r²SCAN+rVV10 predicts that single Nb atom on suspended graphene with a one-ring pore (six C atoms removed) and N substituted at its 6 rim sites (in its adsorbed configuration) (remark: the spin state depends on the k-mesh) has a Hirshfeld magnetic moment of Nb of 2.52 μB and a total magnetisation of 1.01 μB.